GGA-PBEsol predicts that Fr₂NaAsBr₆(110) (space group Fm3̄m, No. 225) (7.8 Å film) has a specific surface energy of 0.13 J/m2.

HSE predicts that LaYO₄(010) (space group Cm, No. 8) (7.9 Å film) has a specific surface energy of 1.04 J/m2.

HSE predicts that the (111) surface of Cs2BiF6 (space group Fm-3m) (16.1 Å film) (remark: doubtful: it includes the strain energy of another functional's geometry) has a specific surface energy of 0.04 J/m2.

r2SCAN+D3(BJ) predicts that cadmium germanium nitride(110) (space group I4̄2d, No. 122) (5.2 Å film) has a specific surface energy of 1.86 J/m2.

vdW-DF3-opt1 predicts that MoNi₂(001) (space group I4/mmm, No. 139) (10.7 Å film) has a specific surface energy of 2.53 J/m2.

PET-OMat-S (machine-learned potential) predicts that lanthanum diselenide(001) (space group P2₁/c, No. 14) (8.4 Å film) has a specific surface energy of 0.58 J/m2.

r2SCAN+SOC predicts that Ag₃Cu₂(101) (space group P4/mmm, No. 123) (11.1 Å film) (remark: doubtful: it includes the strain energy of another functional's geometry) has a specific surface energy of 1.28 J/m2.

SevenNet-l3i5+D3(BJ) (machine-learned potential) gives SrSiAs₂O₈(100) (space group C2/m, No. 12) (7.9 Å film) a specific surface energy of 1.71 J/m2.

BEEF-vdW predicts that ordered Cd₀.₄Hg₀.₄Zn₀.₂Te(100) (space group I4̄m2, No. 119) (9.1 Å film) (remark: doubtful: it includes the strain energy of another functional's geometry) has a specific surface energy of 0.20 J/m2.

GGA-PBEsol predicts that LaAg₂Zn(112̄0) (space group R3̄m, No. 166) (4.6 Å film) has a specific surface energy of 0.99 J/m2.

PET-MAD-S 1.6 (machine-learned potential) gives SrMg₂Pt(001) (space group Cmcm, No. 63) (4.1 Å film) a specific surface energy of 0.74 J/m2.

r²SCAN gives the (110) surface of Ti2Ru (space group Cmcm) (8.9 Å film) a specific surface energy of 2.62 J/m2.

GGA-PBEsol gives the (11-20) surface of CsBrF6 (space group R-3m) (8.6 Å film) a specific surface energy of 0.09 J/m2.

r2SCAN+D3(BJ) gives the (100) surface of CaGa2Sn (space group Pnma) (10.7 Å film) a specific surface energy of 0.81 J/m2.

r²SCAN predicts that the (001) surface of TaIrSi (space group Pnma) (7.3 Å film) has a specific surface energy of 2.99 J/m2.

HSE12s predicts that La₄YGa₅(101) (space group P4/mmm, No. 123) (10.8 Å film) (remark: doubtful: it includes the strain energy of another functional's geometry) has a specific surface energy of 1.19 J/m2.